Relaxed structures from a DFT study of interstitial Ga near the interface of amorphous HfO2 on amorphous InGaZn4O7

They can include metastable forms and reference structures, such as a clean host or a free molecule. Learned potentials proposed many of the starting structures, and made any amorphous part.

A periodic cell (Ga12Hf40In11O157Zn44, net moment 1 μB), relaxed in r2SCAN:
264
Lattice="11 0 0 0 11 0 0 0 26.5684" pbc="T T T"
O 4.365 8.634 0.078
O 0.048 6.673 0.377
O 3.044 6.38 0.632
O 6.83 9.024 0.841
In 1.517 2.282 0.989
O 9.814 8.844 0.972
Zn 7.344 7.155 1.092
O 6.25 5.551 1.284
Zn 5.897 1.791 1.421
O 1.888 9.891 1.425
Zn 2.949 8.292 1.481
In 8.136 10.55 1.534
O 5.146 10.963 1.506
O 1.431 4.28 1.568
Zn 4.498 5.921 1.992
Zn 10.156 7.208 2.018
Zn 0.066 10.016 1.987
O 10.881 1.554 2.185
Zn 3.353 10.963 2.246
O 7.707 1.474 2.43
O 5.332 3.319 2.467
Zn 5.609 9.148 2.483
O 2.681 1.744 2.606
O 8.927 4.105 2.713
Zn 6.946 4.326 2.685
O 8.391 7.119 2.819
O 4.331 7.765 2.83
Ga 9.276 2.321 2.868
Zn 1.509 5.122 3.277
O 7.141 9.932 3.503
O 3.477 5.419 3.617
O 0.138 6.488 3.616
Zn 0.982 1.871 3.827
In 3.779 3.198 3.772
O 10.44 9.347 3.801
O 4.1 10.492 4.04
In 9.008 5.621 4.225
Zn 5.906 0.243 4.34
Zn 8.21 8.601 4.352
O 1.777 3.524 4.511
O 2.242 8.361 4.502
O 9.944 1.903 4.623
O 7.047 4.855 4.623
Ga 3.669 7.046 4.59
Ga 0.439 8.001 4.679
Zn 10.15 10.982 4.834
O 5.098 2.036 4.999
O 1.335 0.295 5.131
Ga 2.796 10.022 5.19
Zn 6.416 3.331 5.526
O 8.307 7.194 5.652
O 5.103 7.392 5.68
O 10.093 4.964 5.915
Zn 1.096 4.702 5.979
Zn 6.532 6.124 6.128
O 8.914 10.341 6.139
Zn 9.605 3.071 6.219
O 2.424 6.119 6.256
O 6.061 10.844 6.351
O 0.115 7.963 6.486
Ga 1.238 1.368 6.67
Zn 5.423 8.99 6.714
Zn 4.729 1.292 6.753
O 7.8 2.417 6.783
Ga 7.731 0.488 6.949
O 5.361 4.487 6.892
O 3.329 9.459 6.896
O 0.518 3.014 6.972
In 9.501 6.612 7.333
O 2.909 1.115 7.406
Zn 10.283 9.568 7.382
Zn 3.727 5.298 7.487
Zn 2.028 7.685 7.516
O 0.092 0.351 7.702
O 7.652 5.538 7.941
O 6.383 8.347 8.33
In 6.613 3.646 8.429
O 5.256 2.007 8.506
Ga 2.693 10.459 8.469
O 10.716 5.594 8.744
O 7.72 0.268 8.763
Zn 0.671 3.909 8.759
O 3.502 6.913 8.842
O 9.452 8.392 8.751
O 1.439 9.114 8.79
O 2.634 4.153 8.89
Zn 3.351 2.362 9.198
Ga 0.248 0.95 9.446
Zn 4.662 8.366 9.406
Zn 5.773 0.531 9.621
In 6.75 6.459 9.583
O 4.212 10.251 9.604
O 2.054 0.783 9.827
O 10.684 2.62 9.835
In 7.742 9.343 9.784
O 5.358 4.906 10.041
In 10.977 8.96 10.321
Zn 8.283 1.369 10.423
O 7.382 3.13 10.427
In 3.301 5.523 10.442
O 10.121 10.895 10.395
Ga 10.293 5.94 10.473
O 6.066 8.008 10.836
O 8.437 6.14 10.879
O 4.072 2.111 11.052
O 0.561 7.123 11.089
O 6.929 10.989 11.109
Zn 5.579 3.362 11.357
In 3.336 0.003 11.521
O 8.953 8.873 11.502
Zn 8.42 4.29 11.638
O 10.416 4.577 11.742
Zn 10.768 2.649 11.785
O 1.593 9.809 11.928
O 2.278 4.612 12.08
O 3.72 6.885 12.128
Zn 2.083 7.968 12.171
Zn 9.392 10.642 12.236
O 9.088 1.62 12.303
Zn 2.739 2.692 12.394
Zn 8.284 7.398 12.534
Ga 5.182 7.965 12.515
O 4.7 9.743 12.596
Zn 6.369 10.791 12.938
O 1.015 1.841 12.996
Zn 0.59 5.47 13.058
O 5.142 4.017 13.167
O 6.522 7.057 13.425
O 3.705 0.952 13.471
O 8.177 4.131 13.575
Zn 3.504 5.162 13.579
Zn 1.033 10.888 13.675
O 6.535 1.623 13.79
O 1.37 7.158 13.779
Ga 8.259 2.294 13.851
O 9.518 6.702 13.891
O 10.191 10.01 13.881
Zn 6.467 5.109 13.968
Zn 10.726 8.158 14.304
O 7.127 9.608 14.303
O 2.952 3.235 14.409
O 10.935 4.306 14.646
Zn 4.063 10.281 14.605
Hf 4.799 2.249 14.669
O 4.486 8.26 14.789
O 2.151 9.772 14.899
Hf 1.133 2.724 14.985
O 9.284 1.551 15.189
Hf 9.263 5.278 15.319
O 3.101 5.793 15.402
Hf 2.551 7.748 15.416
Hf 8.713 10.356 15.365
Hf 6.474 7.867 15.527
O 7.239 5.919 15.609
O 0.95 0.912 15.656
O 4.75 0.716 16.036
O 5.11 3.796 16.021
O 8.433 8.375 16.123
O 8.182 3.791 16.245
O 0.611 7.976 16.154
O 7.512 0.478 16.562
O 10.214 10.031 16.619
O 1.836 3.335 16.826
Hf 1.273 10.299 16.864
O 5.344 6.569 17.019
O 5.854 9.107 17.048
Hf 3.39 4.657 17.058
O 9.781 6.043 17.116
Hf 8.715 2.087 17.21
O 2.851 8.787 17.209
Hf 6.579 4.735 17.358
Hf 10.054 8.055 17.438
Hf 5.815 0.073 17.674
O 1.923 0.678 18.14
O 10.236 3.523 18.062
Hf 4.428 7.941 18.183
O 10.122 1.046 18.311
O 7.216 2.861 18.324
O 2.942 6.217 18.287
Hf 0.894 2.306 18.51
O 4.857 4.266 18.477
O 0.278 9.41 18.641
O 7.654 5.845 18.744
O 8.724 8.68 18.922
O 7.45 0.267 19.03
O 4.653 9.899 18.983
O 5.061 1.495 19.222
Hf 9.544 5.122 19.156
O 2.273 3.777 19.257
O 0.262 6.829 19.29
Hf 9.333 10.614 19.57
O 5.603 7.429 19.815
Hf 1.829 5.672 20.038
Hf 4.156 3.225 20.05
Hf 7.164 1.989 20.294
Hf 7.633 7.663 20.252
Hf 1.021 8.759 20.341
O 8.597 3.655 20.377
O 0.592 2.002 20.532
O 2.733 7.582 20.577
Hf 4.316 10.978 20.586
O 10.91 4.658 20.723
O 2.366 10.259 20.74
O 8.937 1.132 20.846
O 8.97 6.407 20.894
O 5.862 3.428 21.095
O 3.59 5.033 21.128
O 10.842 10.354 21.059
O 3.28 1.672 21.19
O 8.347 9.52 21.324
O 6.129 0.518 21.433
Hf 9.959 2.744 21.547
Hf 4.66 7.386 21.639
Hf 1.517 0.734 21.863
O 4.709 9.433 21.896
O 10.953 7.952 21.969
O 6.71 7.943 22.136
O 1.424 5.913 22.246
Hf 10.22 5.885 22.399
O 7.798 2.537 22.667
O 5.647 5.887 22.653
Hf 6.618 10.001 22.662
Hf 6.518 4.109 22.925
Hf 9.875 9.879 22.889
O 10.78 1.199 22.963
O 1.775 3.262 23.009
Hf 3.01 4.704 23.069
O 10.254 3.908 23.219
O 1.246 9.739 23.197
O 8.239 5.517 23.355
O 3.546 7.344 23.352
Hf 1.516 7.673 23.413
O 4.629 3.479 23.629
O 8.24 10.913 23.563
O 2.29 0.951 23.833
O 8.867 8.289 23.817
Hf 7.108 7.107 24.105
O 5.642 0.639 24.222
O 10.94 6.706 24.29
Hf 0.517 2.529 24.46
O 6.105 8.933 24.484
Hf 7.57 1.55 24.584
O 2.493 5.644 24.793
Hf 3.988 1.913 24.857
Zn 9.081 4.333 24.9
O 7.226 3.631 24.959
O 10.52 9.899 25.068
Hf 1.774 10.405 25.13
O 9.464 1.831 25.222
O 5.603 6.157 25.249
O 2.036 8.38 25.278
Hf 3.888 7.152 25.461
O 2.301 2.986 25.683
O 10.843 4.046 25.714
Hf 9.92 7.928 25.671
O 3.601 0.065 25.802
O 8.241 6.863 25.884
O 0.753 0.958 26.055
Hf 5.535 10.217 26.067
Ga 9.935 0.379 26.336
O 7.158 0.518 26.318
O 5.095 2.627 26.324
Zn 5.925 4.416 26.277
Hf 1.294 5.272 26.429

A periodic cell (Ga12Hf40In11O157Zn44, net moment 1 μB), relaxed in r2SCAN:
264
Lattice="11 0 0 0 11 0 0 0 26.5684" pbc="T T T"
O 4.415 8.615 0.012
O 10.908 7.082 0.517
O 2.934 6.437 0.654
O 9.769 9.78 0.817
In 1.353 2.418 0.925
O 6.76 8.976 0.986
Zn 7.32 7.109 1.142
O 1.974 9.968 1.233
O 6.192 5.541 1.287
O 5.279 0.037 1.427
Zn 5.854 1.896 1.506
O 1.223 4.433 1.454
Zn 2.955 8.339 1.475
In 7.959 10.477 1.806
Zn 4.431 5.897 1.995
Zn 0.277 10.398 2.028
Zn 3.411 0.097 2.067
O 10.793 1.468 2.086
Zn 10.176 7.705 2.202
O 7.715 1.492 2.291
O 2.6 1.814 2.502
O 5.297 3.362 2.575
Zn 5.518 9.117 2.646
O 8.891 4.13 2.692
Zn 6.917 4.37 2.715
Ga 9.242 2.354 2.847
O 8.417 7.255 2.759
O 4.265 7.726 2.822
Zn 1.428 5.153 3.209
O 3.4 5.406 3.602
O 0.104 6.526 3.625
O 10.581 9.321 3.627
O 6.98 9.961 3.687
Zn 0.941 1.852 3.786
In 3.682 3.214 3.801
O 4.04 10.514 3.898
In 8.998 5.734 4.158
Zn 5.755 0.322 4.425
O 1.654 3.548 4.431
O 2.258 8.363 4.497
O 9.919 1.89 4.568
O 7.057 4.903 4.625
Ga 3.613 6.994 4.636
Ga 0.47 8.003 4.694
Zn 10.138 10.941 4.729
Zn 7.995 8.834 4.835
O 5.011 2.077 5.046
O 1.302 0.298 5.103
Ga 2.784 10.044 5.128
Zn 6.381 3.37 5.504
O 5.101 7.408 5.638
O 8.267 7.206 5.692
Zn 1.047 4.728 5.93
O 10.053 5.001 5.868
O 8.882 10.3 6.063
Zn 9.574 3.105 6.153
O 2.424 6.124 6.222
Zn 6.508 6.128 6.154
O 6.021 10.856 6.391
O 0.105 7.969 6.483
Ga 1.191 1.381 6.65
O 7.778 2.416 6.731
Zn 5.349 8.985 6.741
Zn 4.696 1.333 6.811
O 3.324 9.498 6.845
Ga 7.718 0.505 6.919
O 0.483 3.04 6.936
O 5.345 4.496 6.887
In 9.491 6.591 7.34
O 2.86 1.131 7.393
Zn 10.321 9.581 7.382
Zn 3.7 5.284 7.495
Zn 2.014 7.686 7.519
O 0.008 0.401 7.682
O 7.651 5.521 7.938
O 6.373 8.33 8.305
In 6.61 3.643 8.424
Ga 2.699 10.472 8.445
O 5.235 2.018 8.549
O 7.745 0.269 8.731
Zn 0.658 3.891 8.738
O 10.711 5.579 8.742
O 9.447 8.402 8.72
O 1.405 9.155 8.738
O 3.465 6.92 8.83
O 2.619 4.153 8.875
Zn 3.323 2.37 9.23
Ga 0.252 0.948 9.443
Zn 4.663 8.347 9.395
Zn 5.81 0.509 9.591
In 6.756 6.437 9.588
O 4.228 10.248 9.568
O 2.06 0.778 9.815
In 7.741 9.332 9.757
O 10.734 2.62 9.891
O 5.343 4.902 10.034
In 10.954 8.942 10.293
Zn 8.309 1.39 10.399
O 7.386 3.135 10.433
In 3.286 5.508 10.438
O 10.137 10.889 10.396
Ga 10.314 5.906 10.481
O 6.087 8.017 10.818
O 8.454 6.125 10.883
O 0.591 7.114 11.046
O 4.032 2.141 11.089
O 6.97 10.993 11.098
Zn 5.575 3.368 11.352
In 3.395 0.028 11.496
O 8.959 8.859 11.487
Zn 8.436 4.276 11.649
Zn 10.818 2.642 11.848
O 10.436 4.572 11.782
O 1.653 9.823 11.902
O 2.276 4.616 12.124
O 3.752 6.881 12.131
Zn 2.122 7.965 12.079
Zn 9.341 10.641 12.209
O 9.113 1.636 12.293
Zn 2.736 2.694 12.478
Zn 8.287 7.379 12.512
Ga 5.204 7.986 12.48
O 4.728 9.762 12.582
Zn 6.387 10.803 12.929
Zn 0.624 5.514 13.063
O 1.001 1.828 13.184
O 5.171 4.029 13.174
O 6.515 7.078 13.439
O 3.746 0.978 13.495
Zn 1.044 10.839 13.535
O 8.21 4.147 13.606
Zn 3.552 5.204 13.561
O 1.382 7.265 13.722
O 6.561 1.626 13.79
Ga 8.278 2.302 13.832
O 10.208 10.044 13.85
O 9.531 6.713 13.877
Zn 6.489 5.117 14
Zn 10.712 8.188 14.274
O 7.151 9.629 14.313
O 2.999 3.261 14.464
Zn 4.07 10.353 14.637
Hf 4.846 2.283 14.682
O 0.004 4.379 14.705
O 4.481 8.382 14.828
O 2.078 10.011 15.012
Hf 1.171 2.821 15.098
O 9.282 1.54 15.17
Hf 9.286 5.315 15.327
O 3.132 5.919 15.362
Hf 2.535 7.85 15.359
Hf 8.75 10.379 15.361
Hf 6.508 7.905 15.505
O 7.272 5.952 15.636
O 5.21 3.856 15.996
O 4.804 0.767 16.072
O 0.615 7.92 16.107
O 8.472 8.385 16.103
O 0.797 1.309 16.285
O 8.248 3.811 16.266
O 7.589 0.454 16.63
O 10.277 10.042 16.586
O 1.977 3.533 16.885
Hf 3.527 4.823 17.028
O 5.31 6.525 17.009
Hf 1.303 10.385 16.983
O 9.794 6.044 17.148
O 5.903 9.094 17.059
Hf 8.813 2.092 17.199
O 2.846 8.794 17.205
Hf 6.636 4.698 17.367
Hf 10.09 8.06 17.404
Hf 5.86 0.073 17.696
O 10.3 3.508 18.07
Hf 4.445 7.951 18.154
O 2.099 0.613 18.334
O 7.272 2.808 18.311
O 10.13 1.012 18.368
Hf 1.002 2.265 18.39
O 2.99 6.237 18.38
O 4.906 4.241 18.486
O 0.329 9.37 18.619
O 7.678 5.837 18.773
O 8.756 8.633 18.905
O 4.685 9.881 18.978
O 7.429 0.202 19.101
Hf 9.595 5.095 19.163
O 5.104 1.478 19.251
O 0.304 6.803 19.337
O 2.276 3.721 19.365
Hf 9.327 10.588 19.563
O 5.58 7.387 19.8
Hf 4.169 3.196 20.05
Hf 1.846 5.618 20.092
Hf 7.638 7.574 20.186
Hf 7.19 1.961 20.311
Hf 1.039 8.707 20.344
O 8.642 3.608 20.36
O 0.635 1.945 20.487
Hf 4.337 10.941 20.592
O 10.931 4.641 20.743
O 2.705 7.538 20.705
O 2.4 10.204 20.763
O 8.956 1.09 20.871
O 8.987 6.362 20.915
O 10.87 10.306 21.022
O 5.883 3.408 21.106
O 3.331 1.633 21.222
O 3.613 5.024 21.191
O 8.36 9.452 21.287
O 6.134 0.493 21.491
Hf 10.046 2.698 21.495
Hf 4.659 7.32 21.632
Hf 1.564 0.711 21.849
O 4.748 9.37 21.883
O 10.962 7.918 22.007
O 6.731 7.858 22.087
O 1.398 5.864 22.326
Hf 10.21 5.849 22.429
Hf 6.688 9.902 22.592
O 7.79 2.496 22.656
O 5.673 5.851 22.686
Hf 9.91 9.818 22.794
O 10.821 1.169 22.935
Hf 6.497 4.063 22.943
O 1.783 3.211 22.976
Hf 2.991 4.663 23.121
O 10.273 3.86 23.199
O 1.319 9.703 23.2
O 8.257 5.456 23.411
O 3.567 7.277 23.389
Hf 1.552 7.669 23.422
O 8.288 10.876 23.463
O 4.627 3.434 23.661
O 8.883 8.186 23.715
O 2.311 0.919 23.859
Hf 7.083 7.05 24.065
O 5.752 0.645 24.418
Hf 0.556 2.473 24.448
O 10.953 6.707 24.436
O 6.201 8.921 24.446
Hf 7.619 1.508 24.476
Hf 4.014 1.877 24.93
Zn 9.109 4.181 24.875
O 2.444 5.589 24.857
O 10.472 9.861 24.892
O 7.223 3.557 24.963
O 9.503 1.867 25.188
O 5.589 6.112 25.247
Hf 1.836 10.392 25.191
O 2.035 8.338 25.296
Hf 3.869 7.091 25.488
Hf 9.823 8.004 25.587
O 2.319 2.831 25.668
O 10.901 4.078 25.7
O 3.678 0.001 25.788
O 8.159 7.004 25.901
Ga 9.749 0.205 26.048
O 0.639 0.854 26.043
Hf 5.657 10.138 26.092
O 7.717 0.179 26.19
Zn 5.946 4.399 26.275
O 5.105 2.635 26.395
Hf 1.075 5.584 26.41

A periodic cell (Ga12Hf40In11O157Zn44, charge +2, net moment 1 μB), relaxed in r2SCAN:
264
Lattice="11 0 0 0 11 0 0 0 26.5684" pbc="T T T"
O 4.415 8.627 0.114
Ga 10.058 0.932 0.155
O 0 6.973 0.498
O 3.014 6.452 0.628
In 1.591 2.508 0.886
O 6.769 8.982 0.919
O 9.69 9.178 0.97
Zn 7.252 7.114 1.084
O 6.162 5.525 1.289
O 1.952 9.908 1.416
Zn 5.879 1.812 1.452
O 1.383 4.47 1.49
Zn 2.979 8.306 1.462
O 5.161 10.986 1.514
In 8.035 10.475 1.611
O 10.68 1.828 1.791
Zn 4.411 5.925 1.979
Zn 0.217 9.771 2.006
Zn 9.98 7.345 2.054
Zn 3.352 0.051 2.196
O 7.723 1.458 2.335
O 5.258 3.289 2.532
Zn 5.553 9.15 2.518
O 2.532 1.788 2.583
O 8.796 4.194 2.727
Zn 6.813 4.389 2.745
Ga 9.19 2.438 2.799
O 8.285 7.207 2.859
O 4.304 7.761 2.871
Zn 1.443 5.192 3.241
O 3.418 5.434 3.635
O 0.042 6.509 3.623
O 7.056 9.973 3.581
Zn 0.913 1.905 3.755
In 3.69 3.225 3.809
O 10.472 9.341 3.781
O 4.006 10.537 4.014
In 8.914 5.699 4.244
Zn 5.787 0.258 4.378
O 9.994 1.901 4.454
O 1.68 3.569 4.462
O 2.2 8.354 4.524
Ga 3.642 7.062 4.594
Zn 8.064 8.72 4.585
O 6.97 4.886 4.669
Ga 0.403 7.975 4.707
Zn 10.153 10.974 4.805
O 5.01 2.054 5.032
O 1.28 0.322 5.104
Ga 2.734 10.031 5.179
Zn 6.352 3.337 5.546
O 8.224 7.214 5.717
O 5.04 7.395 5.729
O 10.01 4.968 5.9
Zn 1.015 4.727 5.961
O 8.869 10.319 6.067
Zn 9.568 3.062 6.156
Zn 6.457 6.127 6.193
O 2.347 6.113 6.292
O 6.008 10.834 6.366
O 0.044 7.952 6.495
Ga 1.19 1.371 6.661
O 7.787 2.381 6.69
Zn 4.679 1.285 6.779
Zn 5.341 8.989 6.78
Ga 7.692 0.472 6.93
O 0.458 3.017 6.928
O 5.296 4.479 6.913
O 3.286 9.491 6.884
O 2.853 1.13 7.404
In 9.442 6.603 7.366
Zn 10.251 9.566 7.396
Zn 3.663 5.301 7.507
Zn 1.971 7.669 7.547
O 0.01 0.37 7.669
O 7.584 5.535 7.973
O 6.34 8.342 8.36
O 5.23 2.003 8.505
In 6.532 3.67 8.469
Ga 2.656 10.46 8.471
O 7.704 0.262 8.738
Zn 0.628 3.892 8.744
O 10.675 5.578 8.733
O 9.405 8.389 8.744
O 1.369 9.135 8.75
O 2.589 4.147 8.895
O 3.464 6.919 8.862
Zn 3.305 2.359 9.213
Ga 0.207 0.936 9.43
Zn 4.633 8.355 9.479
Zn 5.739 0.539 9.639
In 6.728 6.465 9.642
O 4.177 10.248 9.593
O 2.012 0.775 9.813
O 10.652 2.606 9.82
In 7.715 9.347 9.801
O 5.331 4.895 10.038
In 10.954 8.951 10.336
Zn 8.272 1.362 10.417
O 7.361 3.124 10.416
O 10.083 10.877 10.37
In 3.27 5.519 10.457
Ga 10.288 5.923 10.476
O 8.434 6.123 10.882
O 6.05 8.008 10.877
O 4.067 2.089 11.03
O 0.573 7.108 11.045
O 6.911 10.986 11.089
Zn 5.569 3.345 11.377
O 8.947 8.86 11.498
In 3.312 10.992 11.529
Zn 8.42 4.271 11.645
O 10.421 4.558 11.729
Zn 10.773 2.632 11.782
O 1.573 9.789 11.897
O 2.283 4.588 12.08
O 3.713 6.886 12.105
Zn 2.073 7.957 12.172
Zn 9.4 10.633 12.24
O 9.083 1.606 12.284
Zn 2.749 2.669 12.409
Zn 8.292 7.39 12.555
Ga 5.159 7.956 12.598
O 4.699 9.749 12.579
Zn 6.373 10.778 12.937
O 1.019 1.828 12.985
Zn 0.572 5.445 13.075
O 5.143 4.008 13.162
O 6.541 7.016 13.424
O 3.704 0.956 13.452
O 8.183 4.106 13.569
Zn 3.499 5.138 13.59
Zn 1.032 10.883 13.694
O 6.541 1.611 13.77
O 1.381 7.126 13.768
Ga 8.27 2.273 13.855
O 9.548 6.669 13.878
O 10.208 9.983 13.866
Zn 6.48 5.077 13.987
Zn 10.741 8.133 14.311
O 7.16 9.579 14.269
O 2.963 3.222 14.414
O 10.944 4.278 14.643
Zn 4.071 10.274 14.595
Hf 4.812 2.235 14.671
O 4.515 8.219 14.709
O 2.174 9.741 14.87
Hf 1.149 2.707 14.997
O 9.312 1.523 15.173
Hf 9.288 5.264 15.338
O 3.122 5.774 15.408
Hf 2.57 7.726 15.402
Hf 8.735 10.329 15.356
Hf 6.503 7.837 15.521
O 0.98 0.878 15.628
O 7.27 5.893 15.617
O 4.761 0.687 16.014
O 5.14 3.777 16.016
O 0.639 7.948 16.146
O 8.461 8.347 16.108
O 8.217 3.763 16.24
O 7.529 0.462 16.535
O 10.242 10.008 16.609
O 1.853 3.322 16.833
Hf 1.304 10.281 16.862
O 5.369 6.552 17.008
O 5.863 9.091 17.005
Hf 3.415 4.639 17.069
O 9.818 6.024 17.133
Hf 8.745 2.056 17.205
O 2.89 8.769 17.18
Hf 6.61 4.708 17.365
Hf 10.081 8.039 17.434
Hf 5.841 0.051 17.651
O 1.95 0.675 18.112
O 10.262 3.502 18.078
Hf 4.452 7.916 18.177
O 10.159 1.024 18.301
O 7.253 2.843 18.32
O 2.97 6.198 18.292
Hf 0.924 2.293 18.521
O 4.889 4.239 18.481
O 0.311 9.39 18.641
O 7.688 5.817 18.756
O 8.755 8.655 18.914
O 7.495 0.25 19
O 4.713 9.87 18.967
O 5.102 1.475 19.218
Hf 9.572 5.09 19.178
O 2.312 3.758 19.278
O 0.31 6.829 19.345
Hf 9.369 10.59 19.558
O 5.646 7.404 19.8
Hf 4.195 3.206 20.067
Hf 1.872 5.657 20.061
Hf 7.672 7.633 20.248
Hf 7.201 1.956 20.272
Hf 1.057 8.733 20.345
O 8.622 3.629 20.392
O 0.622 1.975 20.539
O 2.78 7.577 20.563
O 2.402 10.258 20.626
Hf 4.361 10.948 20.566
O 8.974 1.103 20.84
O 10.94 4.64 20.753
O 9.014 6.387 20.918
O 5.91 3.379 21.111
O 3.652 5.058 21.127
O 10.881 10.328 21.065
O 3.328 1.638 21.194
O 8.364 9.489 21.306
O 6.179 0.486 21.432
Hf 9.988 2.713 21.561
Hf 4.702 7.359 21.614
Hf 1.573 0.685 21.83
O 4.744 9.408 21.887
O 6.736 7.905 22.133
O 10.966 7.967 22.06
O 1.454 5.941 22.272
Hf 10.271 5.872 22.417
Hf 6.659 9.963 22.648
O 7.905 2.51 22.707
O 5.683 5.844 22.666
Hf 6.599 4.074 22.925
Hf 9.915 9.855 22.874
O 10.853 1.205 22.982
O 1.903 3.362 22.999
Hf 3.158 4.794 23.102
O 1.51 9.745 23.091
O 10.339 3.894 23.234
O 3.58 7.265 23.329
O 8.297 5.486 23.392
Hf 1.555 7.687 23.443
O 8.292 10.89 23.546
O 4.709 3.473 23.642
O 2.325 1.016 23.814
O 8.852 8.269 23.802
Hf 7.123 7.062 24.098
O 5.732 0.612 24.245
Hf 0.682 2.575 24.382
O 10.993 6.706 24.438
O 6.084 8.886 24.487
Hf 7.631 1.487 24.586
Hf 4.062 1.892 24.832
O 2.514 5.683 24.83
Zn 9.158 4.175 24.897
O 10.694 9.764 24.877
O 7.252 3.591 24.96
Hf 1.801 10.423 25.058
O 9.48 1.967 25.323
O 5.617 6.117 25.253
O 2.147 8.413 25.271
Hf 3.94 7.178 25.451
O 2.453 2.963 25.628
Hf 9.872 8.044 25.632
O 10.988 4.062 25.728
O 3.652 0.035 25.757
O 8.203 6.956 25.92
O 0.812 0.985 26.05
Hf 5.57 10.188 26.059
Zn 5.941 4.384 26.242
O 7.322 0.353 26.303
O 5.172 2.568 26.342
Hf 1.182 5.549 26.374
